DFT results

1. Si0.5Ge0.5(100)-(2×1), with one H on each dimer atom, etch step (*Ge)2(*SiH)GeF + HF(g) + H2O(g) → (*Ge)(*SiH)GeF2 + *GeH + H2O(g) (HF breaking the Ge-Ge back bond, with H2O as the proton's relay), 1.22 nm² cell: r2SCAN+rVV10 (remark: one random arrangement of the alloy) length of the Ge–F bond formed in the reaction, in the product geometry 1.74 angstrom, length of the Ge–H bond formed in the reaction, in the product geometry 1.54 angstrom